Simulation summary

According to r²SCAN+rVV10, rhombohedral Th2SiTe2 (R-3m) has a volume of 34 A^3/atom.